Within GGA-PBE, Fe13Co3 (space group P4/mmm) (+1.5% biaxial strain in the (001) plane) is found to have an average volume per atom of 11.7 Å³/atom.
SrCaTiSnO6 (space group Pmm2, No. 25) was studied in rigid-ion Morse (force field) (remark: doubtful), where its min. optical phonon freq. at Γ (imag. as negative) equals -128.7 cm^-1.
CsRbO (space group F-43m, No. 216) (-1.5% biaxial strain in (001), no Poisson relaxation) was studied in GGA-PBEsol, where its calculated lowest direct bandgap equals 2.212 eV.
Within GGA-PBE, BaSrHfNbO6 (space group F-43m, No. 216) is found to have an average volume per atom of 14.2 Å³/atom.
Within PW91, Pb2BiTaO6 (space group Pmm2) (at 6 GPa) is found to have a calculated lowest direct bandgap of 0.958 eV.
Within GGA-PBEsol, LaNi2Si3 (space group P6/mmm, No. 191) is found to have an average volume per atom of 14.8 Å³/atom.
smithsonite (ZnCO3) (space group R-3c) was studied in GW (G0W0 from PBE), where its calculated lowest direct bandgap equals 7.219 eV.
Within DFT-LDA, a sheet of VSn2PtS8 (in-plane ε_xx = ε_yy = -1.6%) is found to have a N(E) within ~0.2 eV of E_F of 0.300 states/eV per atom, a spin polarization near E_F of 92.83 %, a maximum local spin moment of 0.865 μB, an energy difference ΔE with respect to the unstrained lattice of 5.784 meV/atom and an average in-plane stress σ_2D (+ tensile, − compressive) of -1.561 N/m.
LaNi4Zn (space group P-6m2, No. 187) was studied in GGA-PBEsol, where its formation energy from the elements equals -0.32 eV atom⁻¹.
Within PET-MAD-S 1.6+D3(BJ) (machine-learned potential), SnC (space group R3m) (+1.5% biaxial strain in the (0001) plane) is found to have an energy difference ΔE with respect to the unstrained lattice of 7.179 meV/atom and an average of the two in-plane principal stresses (tension taken as positive) of 4.715 GPa.
WMo3S5Se3 (space group Cm) (+1.6% biaxial strain in the (100) plane) was studied in PBE+D3(BJ) (remark: doubtful), where its CBM effective mass equals 0.62 m0.
Within GGA-PBE, ZrOTe (space group P-4m2, No. 115) is found to have an average volume per atom of 25.1 Å³/atom.